DFT results

With HSE06, we obtain for substitutional Se on the O site (site 1 of 4) in TiI2O7 (space group Cmc2_1, No. 36) (substituted fraction x = 1/28) a calculated largest eigenvalue gap in the neighborhood of the Fermi level of 2.173 eV and a calculated HOMO-LUMO gap of 2.173 eV.